DFT results

- KCuMoN₂ (space group P4̄m2), ε_[100] = -1.5%, uniaxial: DFT-PBE volume 16.7 Å³ per atom